[ωB97X-D3(BJ)] gaseous PtCpMe3⁻, doublet, rearranged, anion of: (cyclopentadienyl)trimethylplatinum: Hirshfeld charge on the Pt atom = 0.35 e, Hirshfeld spin population on the Pt atom = 0.56